DFT results

According to RPBE, Sb3/Cu(111) (lowest-lying isomer found, unreacted with the support) (remark: the same calculation in r2SCAN+rVV10 missed its lab check) has a binding energy per atom against isolated adatoms (positive if bound) of 0.25 eV, an energy to detach one atom as an isolated adatom of 0.48 eV and a binding energy per atom against free atoms (positive if bound) of 2.84 eV.
At the ωB97M-V//ωB97X-D3(BJ) level, the gas-phase dissociation MoCl3(PMe3)⁺ → MoCl3 + PMe3⁺ (remark: not checked against measurements) shows a dissociation energy at 0 K of 2.57 eV.
At the PBE0-D3(BJ)//ωB97X-D3(BJ) level, the gas-phase activation of H₂O by Ir(acac) to give the oxidative addition product IrH(acac)(OH) (acac: acetylacetonate) (remark: the same calculation in ωB97M-V missed its lab check on transition metals' reaction enthalpies) shows a reaction enthalpy at 298 K of -174.0 kJ/mol.
At the r2SCAN + T-matrix and Boltzmann transport level, the point defect Ga_{In} in zinc blende indium monophosphide (neutral defects at 1e20 cm⁻³) (remark: this method missed its lab check) shows a mean phonon-defect scattering rate from the force-constant change alone (0.5 THz) of 0.0061 ns⁻¹, a mean phonon-defect scattering rate from the force-constant change alone (1 THz) of 0.15 ns⁻¹, a mean phonon-defect scattering rate from the force-constant change alone (1.5 THz) of 2.1 ns⁻¹, a mean phonon-defect scattering rate from the force-constant change alone (2 THz) of 15 ns⁻¹ and a mean phonon-defect scattering rate from the force-constant change alone (3 THz) of 24 ns⁻¹.
At the a collision-limit estimate on CCSD(T)//PBE0-D3(BJ) level, the gas-phase reaction AlH2(NHMe) → AlH2 + NHMe (remark: not checked against measurements) shows a log10 of an upper bound on the high-pressure rate constant in s⁻¹ (200 °C) of -28.5, a log10 of an upper bound on the high-pressure rate constant in s⁻¹ (300 °C) of -20.3 and a log10 of an upper bound on the high-pressure rate constant in s⁻¹ (400 °C) of -14.5.
At the harmonic transition-state theory on rev-vdW-DF2 level, the decomposition of chemisorbed or physisorbed CH₃C(CH₂)CH₃ to surface-bound CH₃C(CH₂)CH₂ and H on N/Ti-terminated TiN(100) (remark: this method missed its lab check on barriers) shows a log10 of the forward rate constant in s⁻¹ (200 °C) of 1.0, a log10 of the forward rate constant in s⁻¹ (300 °C) of 2.9, a log10 of the forward rate constant in s⁻¹ (400 °C) of 4.2, a log10 of the backward rate constant in s⁻¹ (300 °C, per site at unit coverages) of 6.5 and a log10 of the reaction probability per collision from the gas (300 °C) of -8.3.
According to BEEF-vdW on rescaled rev-vdW-DF2 geometries, Ta_Si in CsCl-type RuSi(110) (Ru/Si termination, site depth 2.1 Å) (remark: the same calculation in rev-vdW-DF2 missed its lab check on pure metals) has a substitution energy (Ta taken from solid Ta, Si returned to solid Si) of 0.12 eV and a segregation energy (from the like site 4.2 Å deep, negative if this site is favored) of -0.34 eV.
At the RPBE//rev-vdW-DF2 level, adsorbed SiCl₂(CH₃)₂ on Ru(0001) (remark: the same calculation in rev-vdW-DF2 missed its lab check) shows an adsorption energy (negative if bound) of 0.47 eV and a formation energy (against CH4(g), SiH4(g), HCl(g) and H2(g)) of -0.54 eV.
At the scalar-relativistic r2SCAN level, a single gas-phase pair of neutral Be and Br atoms (pair energy minus the sum of the isolated-atom energies, lowest state found) (remark: not checked against measurements) shows an interaction energy (0.8 Å apart) of 76.80 eV, an interaction energy (0.9 Å apart) of 50.60 eV, an interaction energy (1 Å apart) of 32.77 eV, an interaction energy (1.1 Å apart) of 20.29 eV, an interaction energy (1.2 Å apart) of 11.64 eV and an interaction energy (1.3 Å apart) of 5.773 eV.
According to r2SCAN, an Al atom (bonded to 6 O at 1.88 to 2.02 Å; 3.0 Å into the amorphous Al2O3 from the electrode's outer plane) in a stack of Mo(110)/a-Al₂O₃/Mo(110) stack with 6.2 extra O atoms per nm² (remark: one small model of the interface; the stack has a lower, rebuilt form) has a Bader charge of Al (ground state) of 2.60 e and a gain of electrons on the atom with a core hole (in the bands within about 1 eV of the Fermi level) of 0.01.
According to ωB97M-V/SMD//B3LYP-D4 with 12 explicit outer waters plus a DLPNO-CCSD(T) correction found without them, the ligand-exchange equilibrium [Ru(H₂O)₆]²⁺ + C₂H₇NO ⇌ [Ru(C₂H₇NO)(H₂O)₄]²⁺ + 2 H₂O in water (ligand, in any protonation state: ethanolamine) (remark: the same calculation in ωB97M-V/SMD missed its lab check; the method's mean absolute error on like measurements is 2.3 log units; a structure keeps a stray imaginary mode) has a log10 of the binding constant at 25 °C of 11.5.
At the r2SCAN+rVV10//rev-vdW-DF2 level, the Mo(OH)Cl₃ + H → MoCl₃ + H₂O reaction with all species adsorbed on Mo(110) (remark: this method puts whole depositions too far uphill) shows a reaction energy (each species adsorbed separately) of 1.99 eV.
At the r2SCAN+rVV10 level, Ti adatom on free-standing 1H-MoSe₂ monolayer with a MoSe_3 vacancy cut from the upper face, one Mo removed with three of its Se neighbours (adatom arriving from the upper side, at its relaxed position) shows a Bader charge of Ti of 1.38 e, a Hirshfeld moment of Ti of 0.00 μB, a net spin moment of 0 μB, a shortest Ti-Se distance of 2.47 Å and a shortest Ti-Mo distance of 2.77 Å.
According to RPBE//rev-vdW-DF2, the reaction Co(iPr-dad)2(g) + 1/2 Si2H6(g) → CoSi(s) + 2 CH3CH(CH3)NCCHNC(CH3)CH3(g) + 7/2 H2(g) (iPr-dad: 1,4-diisopropyl-1,4-diazabutadiene) (remark: this method missed its lab check, putting depositions too far uphill) has an electronic reaction energy of 1.27 eV, a reaction free energy with each gas at 1 bar (200 °C) of -2.19 eV, a reaction free energy with each gas at 1 bar (300 °C) of -2.79 eV and a reaction free energy with each gas at 1 bar (400 °C) of -3.39 eV.
According to r2SCAN+rVV10, SiMe3Cl adsorbed on Si(111), with one Cl on each top Si atom (molecular adsorption, coverage 0.87 nm⁻²) has a deformation energy of the surface of 0.00 eV, a deformation energy of the adsorbate of 0.00 eV, an interaction energy of the deformed adsorbate and surface of -0.31 eV and a nonlocal dispersion term of the adsorption energy of -0.23 eV.
According to r2SCAN, Nb migration by the vacancy mechanism in NbB2 in P6/mmm (self-diffusion) (remark: not checked against measurements; the ideal crystal is unstable in this method; activation energies built on it missed their lab check) has a migration barrier (within the (001) plane) of 5.96 eV and a upper bound on the migration barrier (in all three dimensions) of 8.41 eV.
According to PBEsol on r2SCAN geometries, the point defect Wᵢ in AlTiN₂ in I4₁/amd, no. 141 (ordered phase of the alloy) (remark: not checked against measurements; it pushes an atom of Al off its site) has a solution energy (against bulk W) of 10.07 eV.
According to r2SCAN, an O atom (bonded to 2 In and 1 Ga at 1.84 to 2.13 Å) in amorphous In-Ga-Zn-O (In:Ga:Zn = 2:1:1) (defect-free quenched configuration #5) (remark: such values missed their lab check; a learned potential made the glass) has a quadrupole coupling C_Q of ¹⁷O of 4.43 MHz and a field-gradient asymmetry η of 0.25.
At the transition-state theory on optB88-vdW//r2SCAN+rVV10 level, the reaction Ru(acac)2(CO)2 → Ru(acac)(CO)2* + acac* (with further changes of bonds; Ru(acac)2(CO)2 = bis(acetylacetonato)dicarbonylruthenium) on bare C54-TiSi2(001) (1.57 nm² cell, gas at 10 Pa) (remark: r2SCAN+rVV10 missed its lab check on sticking probabilities; a higher saddle may lie on the way; a lower, reacted state exists; crowded by its periodic images; includes a rearrangement of the surface; its electronic state is in doubt; other bonds change too; the adsorbed molecule has a nearly broken bond; the product can fall back, so it assumes a further step that takes 1 s; the slab has a lower form) shows a log10 of the net rate per site in s⁻¹, ignoring competing reactions (150 °C) of -0.7, a log10 of the net rate per site in s⁻¹, ignoring competing reactions (250 °C) of -0.4, a log10 of the net rate per site in s⁻¹, ignoring competing reactions (350 °C) of -0.3 and a log10 of the net rate per site in s⁻¹, ignoring competing reactions (450 °C) of -0.1.
At the optB88-vdW//rev-vdW-DF2 level, the reaction Al(CH3)3Cl* + Ti(CH3)Cl2* → Ti(CH3)2Cl2* + Al(CH3)2Cl* on Al-terminated Al3Ti(110) (remark: the same calculation in rev-vdW-DF2 missed its lab check; the saddle is only one stage's, and another may be higher; DFT didn't follow the whole path) shows an activation barrier from the separately adsorbed reactants of 0.10 eV.
At the rev-vdW-DF2 level, atomic H adsorbed on Ir(111) precovered with 3.9 I per nm² (1.03 nm² cell) (remark: this method missed its lab check on clean surfaces) shows a formation energy (against H2(g)) of -0.44 eV and a change in adsorption energy from the clean surface (positive if weaker) of 0.06 eV.
According to LDA, polar orthorhombic (Pca21) Hf0.5Zr0.5O2 with Y on 6.25% of the cation sites and compensating vacancies on 1.56% of the O sites ((111) film at +1% biaxial strain, one quasi-random Hf15Zr15Y2O63 cell, lowest unconstrained path found for polarization reversal in 32 formula units) (remark: not checked against measurements) has a switching barrier of 28.4 meV per formula unit.
According to HSE06, the point defect Oᵢ in baddeleyite-type hafnium(IV) oxide (M_tot = 0 μ_B at q = +2, M_tot = 1 μ_B at q = +1) (remark: a lower electronic state was found; the host also self-traps holes; such energies were too low in their lab check) has a vertical photoionization energy (hole release from charge +2) of 4.90 eV.
According to RPBE on rescaled r2SCAN geometries, a free-standing 0.75 nm thick (110) film of cobalt disilicide (CoSi₂) in Fm3̄m, no. 225 (slab of 4 atomic layers, ordered Cl adlayer (5 atoms/nm²) on the top surface, 300 K, transport along [11̄0]) (remark: not checked against measurements) has a ballistic conductance per width (Fermi level shifted by -0.2 eV) of 4.82 G₀/nm, a ballistic conductance per width (Fermi level shifted by -0.1 eV) of 5.16 G₀/nm, a ballistic conductance per width (Fermi level shifted by +0.1 eV) of 4.83 G₀/nm and a ballistic conductance per width (Fermi level shifted by +0.2 eV) of 4.76 G₀/nm.
At the PBEsol + Boltzmann transport level, fluorite AuAl2(110) under a thin melt-quenched SiO2 layer (layer loading 39 atoms per square nanometre, mean of 2 model structures, 153 Å² cell in plane) (remark: the same calculation in r2SCAN missed its lab check on pure metals; a learned potential made the layer; the bare face reconstructs in this cell) shows a diffuseness 1 - p of electron scattering (share of drift momentum lost, 0 if specular) of 0.834, an added resistivity times thickness per surface of a thick film (averaged over current directions) of 14.65 μΩ cm nm, an added resistivity times thickness per surface of a thick film (current along [1-10]) of 14.49 μΩ cm nm and an added resistivity times thickness per surface of a thick film (current along [001]) of 14.80 μΩ cm nm.
According to PBEsol ΔSCF on r2SCAN+rVV10 geometries, a C atom (in C4H12NOSi; bonded to 3 H and C; one of 2 alike) of the adsorbed product of the step O-SiH2(NEt2)* + N2O → O-SiH(NEt2)(OH)* + N2 (earlier: SiH2(NEt2)2 binds at O-H and loses NEt2 as HNEt2) on α-cristobalite SiO₂(101) surface with 4.9 single silanol groups per nm² (at a coverage of 0.61/nm²) (remark: its lab check passed, but had no case like this; the product may have lower forms) has a core-level C 1s binding energy (from the vacuum level of the adsorbate-free surface, calibrated to one measured line) of 290.25 eV.
According to PBEsol, Ba-doped monoclinic HfO₂ (P21/c) with Ba on 3.12% of cation sites and charge-compensating vacancies on 1.56% of O sites (relaxed lattice parameters and positions (zero stress), one Hf₃₁BaO₆₃ SQS, no configurational averaging) (remark: not checked against measurements) has a shortest edge of the pseudocubic cell of 5.100 Å, a middle edge of the pseudocubic cell of 5.202 Å and a longest edge of the pseudocubic cell of 5.279 Å.
At the r2SCAN+rVV10 level, the reaction Si2H6 → SiH3* + SiH3* on p(2×2) asymmetric-dimer structure of clean Si₀.₅Ge₀.₅(100) (lateral cell area: 1.22 nm²) (remark: this method missed its lab check on barriers; a lower path may exist; one random arrangement of the alloy) shows an activation barrier (from the adsorbed state) of 0.71 eV and a transition-state energy (relative to the separated reactants) of 0.09 eV.
According to r2SCAN, Cu on the B site in hexagonal ZrB2 in P6/mmm (remark: not checked against measurements; may not be converged with the cell's size) has a solution energy (against bulk Cu and bulk B) of 2.38 eV.
At the optB88-vdW//PBE0-D3(BJ) level, the gas-phase reaction Al(CH3CH2CH2CH2)(CH3)2 → Al(CH3)2 + CH3CH2CH2CH2 (remark: not checked against measurements) shows a reaction enthalpy at 298 K of 307.0 kJ/mol.
At the CCSD(T)//ωB97X-D3(BJ) level, gaseous Mo(O)HCl (name: chlorohydridooxomolybdenum) (remark: not checked against measurements) shows a vertical ionization energy of 9.68 eV, an adiabatic ionization energy (the cation is rearranged) of 8.68 eV, a vertical electron affinity of 1.64 eV, an adiabatic electron affinity of 1.75 eV and an anion vertical detachment energy of 1.76 eV.
According to ωB97M-V/C-PCM//B3LYP-D4, the reaction CH₃C(O)OOH + GeF(OH)₂(SiH₃) → CH₃COOH + GeF(OH)₂(OSiH₃) in aqueous solution (1 mol dm⁻³ in pure water, undissociated forms, no explicit solvent) (remark: checked against only a few measurements) has a Gibbs energy of reaction at 25 °C of -434.8 kJ/mol.